formula & symmetry & case & functional & average DOS within approximately ±0.4 eV of the Fermi level [states/eV per atom] \\
\hline
Al3PtLa2 & R-3m & Zn substituting for Al, 1 in 12 & DFT-r2SCAN & 0.531 \\